{"compound": "Y3NbO7", "space_group": "P-1", "system": "electrons", "method": "HSE06 with spin–orbit coupling", "S at carrier concentration 1e+18 cm⁻³ and T = 300 K [uV/K]": -636, "S at carrier concentration 1e+19 cm⁻³ and T = 300 K [uV/K]": -438, "S at carrier concentration 1e+20 cm⁻³ and T = 300 K [uV/K]": -242, "S at carrier concentration 1e+21 cm⁻³ and T = 300 K [uV/K]": -70}
{"compound": "CaAs", "space_group": "P-62m", "system": "holes", "method": "HSE06 with spin–orbit coupling", "S at carrier concentration 1e+18 cm⁻³ and T = 300 K [uV/K]": 383, "S at carrier concentration 1e+19 cm⁻³ and T = 300 K [uV/K]": 202, "S at carrier concentration 1e+20 cm⁻³ and T = 300 K [uV/K]": 70, "S at carrier concentration 1e+21 cm⁻³ and T = 300 K [uV/K]": 28}
{"compound": "BaLaAuSeS2", "space_group": "Cmcm", "system": "electrons", "method": "HSE06 with spin–orbit coupling", "S at carrier concentration 1e+18 cm⁻³ and T = 300 K [uV/K]": -527, "S at carrier concentration 1e+19 cm⁻³ and T = 300 K [uV/K]": -330, "S at carrier concentration 1e+20 cm⁻³ and T = 300 K [uV/K]": -142, "S at carrier concentration 1e+21 cm⁻³ and T = 300 K [uV/K]": -45}
{"compound": "tetragonal NiPd3S4", "space_group": "P4_2/m, No. 84", "system": "electron carriers", "method": "r2SCAN with spin–orbit coupling", "remark": "The undoped crystal's own electrons and holes change the coefficient by 10 μV/K or more up to 10¹⁸ per cm³ at 300 K, up to 10¹⁹ at 600 K and up to 10²⁰ at 900 K, and the second set's often at heavier doping and lower temperature too. Those values hang on the gap, and on giving electrons and holes the same relaxation time. r2SCAN usually makes a gap too narrow. HSE06 gives these bands a gap of 1.06 eV", "S at carrier concentration 1e+18 cm⁻³ and T = 300 K [uV/K]": -411, "S at carrier concentration 1e+19 cm⁻³ and T = 300 K [uV/K]": -241, "S at carrier concentration 1e+20 cm⁻³ and T = 300 K [uV/K]": -84, "S at carrier concentration 1e+21 cm⁻³ and T = 300 K [uV/K]": -41}